DFT results

* trigonal ordered Cd₀.₅Hg₀.₅S₀.₅Se₀.₅(11-20) surface (P3m1, No. 156), 8.5-Å-thick slab: LAK electron affinity (EA) 4.36 eV
* orthorhombic Mg₂ZnS₂Se(110) surface (Cmc2₁, No. 36), 12.0-Å-thick slab: HSE06 electron affinity (EA) 3.09 eV
* tetragonal KGaPo₂(101) surface (I4/mcm, No. 140), 11.0-Å-thick slab: r2SCAN+D3(BJ)-ATM electron affinity (EA) 3.47 eV
* HfZrSnS6, Ti substituting for Sn in a sheet, 1 in 4: r2SCAN+rVV10 electron affinity (EA) 5.80 eV